[vdW-DF3-opt2] cubic TiS2, La_Ti defect, 1 in 16: calculated ε(lowest unoccupied) − ε(highest occupied) = 0.000 eV